WTe$_3$SeBr in P$\bar{1}$, No. 2 by r2SCAN+rVV10 => average net Bader charge per W atom 0.98 e, average net Bader charge per Te atom 0.03 e, average net Bader charge per Se atom -0.52 e, average net Bader charge per Br atom -0.54 e
FrCoAmSe$_3$ in Cmcm, No. 63 by r2SCAN+rVV10 => average volume per atom 30.6 A^3/atom
RhBiAs in P21/c by r2SCAN => 4d-projected local density of states at the Fermi level per eV per rhodium atom 0.055, 6s-projected local density of states at the Fermi level per eV per bismuth atom 0.008, 6p-projected local density of states at the Fermi level per eV per bismuth atom 0.052, 4s-projected local density of states at the Fermi level per eV per arsenic atom 0.009, 4p-projected local density of states at the Fermi level per eV per arsenic atom 0.053
ordered LaIn$_{0.8}$Al$_{0.2}$ in P4/mmm, No. 123 by r2SCAN => volume-normalized absorption cross section of a small nanosphere in water (400–700 nm) 17 μm²/μm³, volume-normalized absorption cross section of a small nanosphere in water (700–1350 nm) 3.8 μm²/μm³
U$_6$Mn in I4/mcm, No. 140 by r2SCAN => Mn magnetic moment -1.67 μ_B
La$_6$ZnGe$_2$S$_{14}$ in P3, No. 143 by r2SCAN => electron effective mass in the ab plane 1.4 m0, electron mass parallel to the c-axis 0.72 m0
C$_{12}$H$_{12}$Cl$_2$CuN$_2$O$_{10}$ in P$\bar{1}$, No. 2 by r2SCAN+rVV10 => occupation n_2p per C atom 2.8, carbon 2p band centre (filled states only, valence band top at zero) -4.89 eV, occupation n_2p per O atom 4.8, oxygen 2p band centre (filled states only, valence band top at zero) -3.81 eV, occupation n_3p per Cl atom 1.4, chlorine 3p band centre (filled states only, valence band top at zero) -7.99 eV
V$_5$Rh$_6$Si in Immm, No. 71 by r2SCAN => bare plasma frequency ω$_{pl}$ 1.85 eV, v$_F$,rms 2.32 ×10⁵ m/s, resistivity–mean free path product (ρλ) 38.1 ×10⁻¹⁶ Ω m², smallest principal plasma frequency 1.23 eV, Drude plasma energy (maximum over directions) 2.25 eV, resistivity × MFP along the best axis 24.5 ×10⁻¹⁶ Ω m²
Cs$_2$CO$_3$ in P2$_1$/c, No. 14 by r2SCAN => distance to the convex hull 0.0 meV atom⁻¹, E$_{coh}$ 4.80 eV/atom, density ρ 4.26 g cm⁻³; vs measured: density 4.24 g/cm³
Na3Bi2UTe6 in C2/m by r2SCAN+rVV10 shifted to the HSE06 gap => calculated offset of the absorption onset above the band gap 0.13 eV, E$_{onset}$ (direct absorption, α = 10/μm) 3.22 eV, direct absorption coefficient at 589 nm 6.6 per μm, limiting efficiency of a 0.5-micrometre-thick solar cell based on the direct absorption spectrum 26.0 %
V$_6$CoAl in Pm$\bar{3}$, No. 200 by r2SCAN => elastic modulus c$_{11}$ 353 GPa, elastic modulus c$_{12}$ 122 GPa, elastic modulus c$_{44}$ 79.8 GPa
Pt2HfSi in Cmcm by r2SCAN => 5d-projected local density of states at the Fermi level per eV per platinum atom 0.24, 5d-projected local density of states at the Fermi level per eV per hafnium atom 0.50, 3p-projected local density of states at the Fermi level per eV per silicon atom 0.26